- amorphous In-Ga-Zn-O (In:Ga:Zn = 2:1:1), O atom (neighbours Ga at 1.86 Å (which has 4 O), Zn at 2.04 Å (5 O), In at 2.18 Å (6 O), In at 2.46 Å (6 O)), quenched structure 7, no defects, broadening of 1 eV, energy axis shifted so the ZnO peak matches experiment: r2SCAN with a full core hole (remark: such values missed their lab check; a learned potential made the glass) onset of the O K-edge absorption (where the cross-section reaches 0.25 Mb) 531.89 eV, centroid of the O K-edge absorption (over 528 to 548 eV) 538.32 eV, peak energy of the O K-edge absorption (the only peak) 537.8 eV
- amorphous Ga-Zn-O with Ga:Zn = 2:1, O atom (neighbours Ga at 1.81 Å (which has 4 O), Ga at 1.87 Å (4 O), Ga at 1.92 Å (5 O)), quenched structure 7, no defects, broadening of 1 eV, energy axis shifted so the ZnO peak matches experiment: r2SCAN with half a core hole (remark: such values missed their lab check; a learned potential made the glass) onset of the O K-edge absorption (where the cross-section reaches 0.25 Mb) 532.79 eV, centroid of the O K-edge absorption (over 528 to 548 eV) 539.73 eV, peak energy of the O K-edge absorption (1st of 4 peaks) 535.9 eV, peak energy of the O K-edge absorption (2nd of 4 peaks) 538.3 eV, peak energy of the O K-edge absorption (3rd of 4 peaks) 540.5 eV, peak energy of the O K-edge absorption (4th of 4 peaks) 542.6 eV